amorphous HfO2 with 6.7 OH per nm², reaction GaMe3 → GaMe2* + Me* (GaMe3 = trimethylgallium), 1.19 nm² cell, gas at 10 Pa
functional: transition-state theory on r²SCAN+rVV10
remark: this method missed its lab check on sticking probabilities; one patch of a glass that a learned potential made; the product can fall back, so it assumes a further step that takes 1 s; with estimated vibrations
log10 of the net turnover frequency in s⁻¹ at 150 °C, neglecting competing reactions: -4.2
log10 of the net turnover frequency in s⁻¹ at 250 °C, neglecting competing reactions: -6.2
log10 of the net turnover frequency in s⁻¹ at 350 °C, neglecting competing reactions: -7.6
log10 of the net turnover frequency in s⁻¹ at 450 °C, neglecting competing reactions: -8.6

Ge:As (Fd-3m, [As] = 8.1×10²⁰ cm⁻³, 1.85% of Ge sites), periodic neutral impurities, r2SCAN lattice of the undoped host, spin-orbit coupling neglected, conduction band minimum taken at the L point
functional: HSE06 on r²SCAN geometries
remark: this method missed its lab check
ΔE_BM (pristine host, rigid-band model, equal electron density): 0.502 eV
m*_e,opt of the undoped host in the RBA at matched carrier density: 0.176 m₀
unscreened plasma energy of the undoped host in the rigid-band approximation at the same electron concentration: 2.52 eV

C (Fd-3m), Pd_i
functional: G₀W₀@r²SCAN + r²SCAN relaxation energies
remark: a lower state may be missing; not converged with the cell's size; less sure for a partly filled d or f shell; an unsure finite-size correction; the host's gap may be too narrow; not checked against measurements
transition level ε(+2/+1) measured from the VBM: 0.69 eV

tetragonal (P42/nmc) Hf0.75Zr0.25O2 with uncompensated vacancies on 1.56% of the O sites, stress-free, one quasi-random Hf24Zr8O63 cell
functional: r²SCAN+rVV10
remark: not checked against measurements
smallest of the three pseudocubic lattice parameters: 5.053 Å
intermediate pseudo-cubic cell parameter: 5.053 Å
long-axis lattice parameter of the pseudocubic cell: 5.177 Å

amorphous Ga2O3, O atom (neighbours Ga at 1.85 Å (which has 4 O), Ga at 1.94 Å (4 O), Ga at 1.98 Å (5 O); 3.49 Å from the defect) at an O vacancy (charge +1; the missing O was bonded to 3 Ga; nearest metals Ga at 1.9 Å, Ga at 2.3 Å, Ga at 2.9 Å, Ga at 3.2 Å and Ga at 3.5 Å)
functional: LAK on r²SCAN geometries
remark: a learned potential made the glass; this form is never the stable one in HSE06
integrated s spin density within the atom's PAW sphere: 0.005 electrons
α minus β p-electron population in the atom's PAW sphere: 0.047 electrons

fcc-Al(111)/bcc-Ta(110)/fcc-Al(111) double interface enclosing 4 atomic planes of Ta, bottom-up layer order, 6:5:6 surface meshes in the common cell, largest strain 3.1%, in-plane misorientation of close-packed rows 19° between layers 1 and 2 and 19° between layers 2 and 3, twinned electrodes
functional: PBEsol
remark: the same calculation in r2SCAN missed its lab check; an idealized interface
W_ad (Ta/upper Al): 3.51 J/m^2

conversion of adsorbed CHCHCHCHCCHC and adsorbed oxygen into adsorbed CCHCHCHCCHC and adsorbed OH on Rh(111)
functional: RPBE//rev-vdW-DF2
ΔE‡ from the separately adsorbed reactants: 1.49 eV

tetragonal (P42/nmc) HfO2 with Al on 6.25% of the cation sites and Ta on 6.25% of the cation sites, clamped to the polar phase's (001) plane at +2% biaxial strain, in its own lowest orientation, one quasi-random Hf28Al2Ta2O64 cell
functional: PBEsol
remark: not checked against measurements; the tetragonal cell is distorted, and is tetragonal only on average
mean electronic dielectric constant: 4.98

bare Pt(111) slab, reaction RuO4 → RuO3* + O*, A = 1.07 nm² per cell
functional: r²SCAN+rVV10
remark: this method missed its lab check on barriers; a structure isn't fully relaxed; its electronic state is in doubt
E_TS relative to the separated reactants: -1.75 eV

aqueous cleavage of the Ge-H bond of GeH(GeH3)2-H (a cluster model of germanium) by HF with H3O⁺, adduct-free direct pathway, 1 M etchant as a preformed complex, 3 added explicit waters
functional: ωB97M-V/C-PCM//B3LYP-D4
remark: this method missed its lab check; ωB97M-V's barriers for Ge and SiGe are far above those from measured etch rates
Gibbs free energy barrier at 25 °C (largest rise from the reactants or any preceding minimum): 148.6 kJ/mol
log10 of the reaction rate per bond in 1/s from the Eyring equation at 25 °C with the preassociated etchant complex at 1 M: -13.2

amorphous indium-gallium oxide (1:2 In:Ga), Ga atom (bonded to 6 O; 3.97 Å from the defect) at interstitial H (charge -1; as H on metal; nearest metals In at 1.8 Å, Ga at 2.1 Å, Ga at 3.1 Å, Ga at 3.4 Å and Ga at 3.7 Å)
functional: HSE06 on r²SCAN geometries
remark: such values missed their lab check; a learned potential made the glass; usually not the lowest form at this charge
nuclear quadrupole coupling constant C_Q of ⁷¹Ga: 13.6 MHz

isolated neutral Si–V atom pair, lowest electronic state found, unrestricted calculation
functional: scalar-relativistic MP2
remark: unlike r2SCAN's
number of unpaired electrons (n_α − n_β) at r = 1.3 Å: 1
number of unpaired electrons (n_α − n_β) at r = 1.5 Å: 1

the gas-phase ion-pair formation e⁻ + Ca(O2CH)2 → Ca(O2CH)⁺ + O2CH⁻ + e⁻
functional: B2GP-PLYP-D3(BJ)//ωB97X-D3(BJ)
remark: not checked against measurements
thermochemical threshold E_th(0 K): 7.81 eV

gaseous InFCl2, name: dichlorofluoroindium
functional: ωB97M-V//ωB97X-D3(BJ)
In 5s weight in the excess-electron MO of the relaxed anion: 43 %
Cl 3p weight in the excess-electron MO of the relaxed anion: 23 %
In 5p weight in the excess-electron MO of the relaxed anion: 20 %
F 2p weight in the excess-electron MO of the relaxed anion: 6 %
portion of the geometry-optimised anion's extra-electron orbital falling outside the shells occupied in the free atoms: 7 %
RMS orbital radius of the additional electron in the relaxed negative ion: 2.0 Å

[Ni(H2O)6]3+ in water, octahedral coordination, spin doublet
functional: B3LYP-D4/C-PCM with no outer waters
shortest Ni–OH2 bond length: 1.902 Å
longest Ni–OH2 bond length: 2.086 Å

amorphous SiO2 with 4.1 Si-CH3 per nm², surface Si atom (bonded to 4 O; 2.2 Å below the adsorbate-free surface's top heavy atom) beside reacted RuO4 (turned into CH3O4Ru (with CH3 from the slab, on Si)), coverage 0.69 per nm²
functional: PBEsol ΔSCF on r²SCAN+rVV10 geometries
remark: its lab check passed, but had no case like this; one small patch, and a learned potential made the glass; other products may be lower
Si 2p3/2 core ionization energy (relative to the vacuum level of the surface with no adsorbate, calibrated using one experimental peak): 107.79 eV
Si 2p3/2 chemical shift referenced to the substrate's own Si 2p3/2 line: -0.04 eV

reaction BH3* + Cl* → BH2* + HCl* on Mo(110) precovered with 8.9 Cl per nm², in-plane cell area 1.12 nm²
functional: optB88-vdW//rev-vdW-DF2
remark: the same calculation in rev-vdW-DF2 missed its lab check on clean surfaces' barriers; the layer rearranges into a higher form than its reference, and a lower one may exist
ΔE‡ from the separately adsorbed reactants: 1.14 eV
activation barrier for the back reaction starting from separately adsorbed products: 0.84 eV

H-terminated Si(110), reaction GaCH3(g) + H* → GaH(CH3)* (insertion in a surface bond) at a surface Si atom, in-plane supercell area of 1.25 nm²
functional: transition-state theory on rev-vdW-DF2//r²SCAN+rVV10
remark: not checked against measurements
base-10 log of the elementary-step rate constant, in s⁻¹, from the adsorbed initial state at 800 °C: 9.3

HfZrO4 (Pc), La_Hf, polar orthorhombic phase, Hf and Zr in alternate (001) planes, charge -1, atom: Zr with 7 O at 2.02 to 2.35 Å, 3.7 Å from the defect
functional: r2SCAN
ground-state q_Bader(Zr): 2.65 e
Bader charge difference Δq of Zr (defective minus pristine crystal): -0.02 e

the fourth transition state in the aqueous cleavage of the Si-O bond of Si(OH)2F-OSi(OH)3 (a cluster model of SiO2) by water (helped by H2PO4⁻), 3 further explicit waters, etchant at 1 mol/L, associative path; at this point: Si-O breaks
functional: ωB97M-V/SMD//B3LYP-D4
WBI of the Si–O bond to the leaving group: 0.26
intrinsic atomic orbital partial charge on the central silicon atom: 1.94 e
intrinsic atomic orbital (IAO) charge of the departing oxygen: -0.88 e

gaseous HNO3, name: nitric acid
functional: binary-encounter-Bethe (BEB) theory on Hartree-Fock orbitals with an ωB97M-V threshold
σ_max (total electron-impact ionization): 5.41 Å²

isolated SnO2(110) slab of 3 cation planes built from the α-PbO2-like Pbcn phase, indices based on a 4.7 × 5.7 × 5.2 Å unit cell, bare surfaces
functional: LDA on r²SCAN+rVV10 geometries
remark: not checked against measurements
E_surf (mean of both faces): 1.52 J/m^2
total energy referenced to the bulk rutile structure (space group P42/mnm): 650.8 meV per cation
excess energy of the underlying bulk polymorph over bulk rutile (P42/mnm): 36.8 meV per cation
magnitude of the vacuum-level offset between the two faces: 0.00 eV

the reaction SiH3F* → SiH3* + F* on Co/Si-terminated CoSi(100)
functional: optB88-vdW//rev-vdW-DF2
remark: the same calculation in rev-vdW-DF2 missed its lab check; the saddle has no imaginary mode on a rigid slab; it probably has a faster way to split
transition-state energy relative to the adsorbed reactant: 0.34 eV
transition-state energy relative to the gas-phase reactant: -0.76 eV

an isolated pair of neutral Xe and Hg atoms, lowest electronic state found, head-on collision, by centre-of-mass energy
functional: scalar-relativistic Hartree-Fock
remark: not checked against measurements
classical turning point at 1 eV: 2.891 Å
classical turning point at 3 eV: 2.440 Å
classical turning point at 10 eV: 1.993 Å
classical turning point at 30 eV: 1.647 Å
classical turning point at 100 eV: 1.317 Å
classical turning point at 300 eV: 1.053 Å